compound & space group & functional & remark & energy of mixing ΔE$_{mix}$ (reference states: V$_2$O$_5$ and Nb$_2$O$_5$, both in space group Pmmn) [meV atom⁻¹] \\
\hline
VNb$_3$O$_{10}$ & Pm, monoclinic & r2SCAN+rVV10 & doubtful: it includes the strain energy of another functional's geometry & 12.43 \\
VNbO$_5$ & Pmn2$_1$, orthorhombic & OFR2 & doubtful: it includes the strain energy of another functional's geometry & 18.65 \\